crystal; symmetry; method; result; measured
YGe(001) grown on Pd4S(100); -; r2SCAN+rVV10; "work of separation 3.60 J/m²; shortest distance across 2.42 Å; contact potential -1.80 eV"; -
WC-type ruthenium monoboride; -; r2SCAN; net moment 0.00 μB/atom; -
MgI2(01-11) on a MgSiAs2(110) substrate; -; r2SCAN+rVV10 with HSE06 band edges; "valence offset (film less substrate) -0.908 eV; conduction offset (film less substrate) 1.47 eV"; -
nickel orthosilicate (Ni2SiO4); #227; r2SCAN; "density 5.35 g/cm³; energy above competing phases 3 meV/atom; cohesive energy 5.56 eV/atom"; density 5.35 g/cm³ (spinel, 298 K, X-ray)